First-principles data

## V₅Pt₄Ni (space group #123)
GGA-PBEsol results
mean density of states in a window of roughly ±0.2 eV centred on EF: 0.841 states/eV per atom
Voigt–Reuss–Hill shear modulus: 138.7 GPa
E_VRH: 353.5 GPa
C11: 529.0 GPa
C12: 91.33 GPa
C13: 173.3 GPa